{"compound": "α-Si3N4", "space_group": "P31c, trigonal", "system": "K_Si defect, Wyckoff position 6c, coordinated by 4 N at an average distance of 1.74 Å", "method": "r²SCAN", "Bader charge of the K atom (defect charge 0) [e]": 0.77, "Bader charge of the K atom (defect charge -1) [e]": 0.76, "Bader charge of the K atom (defect charge -2) [e]": 0.76, "Bader charge of the K atom (defect charge -3) [e]": 0.75}
{"compound": "ZnO (zinc oxide)", "system": "potassium replacing zinc", "method": "r²SCAN", "Bader charge of the K atom (defect charge -1) [e]": 0.77}
{"compound": "2H-WSe2", "system": "K_W defect", "method": "r2SCAN+rVV10", "Bader charge of the K atom (defect charge 0) [e]": 0.63}
{"compound": "InAs", "system": "K_i defect", "method": "r2SCAN+rVV10", "Bader charge of the K atom (defect charge +1) [e]": 0.65}
{"compound": "HfO2", "space_group": "Pca21", "system": "interstitial K", "method": "r²SCAN", "remark": "this charge state isn't settled", "Bader charge of the K atom (defect charge -1) [e]": 0.70}
{"compound": "3C-SiC", "space_group": "F-43m", "system": "interstitial K", "method": "r²SCAN", "Bader charge of the K atom (defect charge +1) [e]": 0.55, "Bader charge of the K atom (defect charge 0) [e]": 0.54}